Ag$_{2}$TaNbO$_{6}$ (space group R3, No. 146), +2% (0001) biaxial strain | PW91 | theoretical E$_{g}$^dir 1.959 eV